orthorhombic LaMnZr2N4 (#63) by DFT-r2SCAN -> abs(CQ) for Mn 12.4 MHz, highest-frequency Mn NQR line 3.63 MHz, electric field gradient Vzz at Zr -2.91 ×10²¹ V/m², ηQ(Zr) 0.70, abs(CQ) for Zr 12.4 MHz, highest-frequency Zr NQR line 3.45 MHz
orthorhombic Sr2FeIr2 (#71) by DFT-HSE06 -> calculated energy gap 0.00 eV
orthorhombic Ca6Tl5Sn (#65) by DFT-r2SCAN -> per-atom electron population of the occupied Sn(5p) states 3.6, mean energy of the filled tin 5p states measured from the Fermi level -1.80 eV
minyulite (KAl2(PO4)2F·4H2O) by r²SCAN+rVV10 shifted to the HSE06 gap -> absorption threshold for vertical transitions at α = 1 μm⁻¹ 8.36 eV, calculated absorption threshold measured from the band-gap energy 1.31 eV, absorption threshold for vertical transitions at α = 10 μm⁻¹ 9.00 eV, direct absorption coefficient at 589 nm 0.00 per μm, maximum theoretical PV efficiency for a 0.5-micrometer-thick absorber (direct absorption only) 0.0 %
monoclinic KN2SO2F5 (#11) by r²SCAN+rVV10 -> in-plane me* 3.1 mₑ, electron effective mass mn* (density of states) 6.0 mₑ, conduction-band effective DOS at 300 K 3.7e+20 cm^-3, gap to the next-higher conduction band 0.00 eV, hole effective mass 15 mₑ, in-plane hole mass 10 mₑ
tetragonal ZrTi4Co5 (#123) by DFT-r2SCAN -> magnetic moment per atom 0.47 Bohr magnetons per atom
KTlPaCl6 (P-31c) by r²SCAN+rVV10 -> electric field gradient Vzz at Cl 3.57 ×10²¹ V/m², ηQ(Cl) 0.58, abs(CQ) for Cl 7.04 MHz, highest-frequency Cl NQR line 3.72 MHz
triclinic C8H11Cl2CuN2 (#2) by r²SCAN + SOC -> energy separation of the spin-split valence bands 0.00 meV, spin-splitting coefficient αVB 0.00 eV Å, conduction-band spin splitting 0.00 meV, conduction-band spin-splitting coefficient α 0.00 eV Å
tetragonal MoCr2Rh5 (#139) by DFT-r2SCAN -> mean atomic volume 13.8 Å³ per atom
FrTi2Cl7 (P21/m) by r²SCAN+U+rVV10 -> magnitude of the spin contribution to the titanium magnetic moment in the presence of SOC 0.79 μ_B
monoclinic BaAg3Si2 (#12) by DFT-r2SCAN -> reflectance trough wavelength 410 nm, reflectance at the local minimum of the reflection spectrum 39 %
orthorhombic Y2RhIrAl4 (#38) by DFT-r2SCAN -> reflectivity (450 nm) 44 %, reflectivity (550 nm) 52 %, reflectivity (633 nm) 58 %, reflectivity (650 nm) 58 %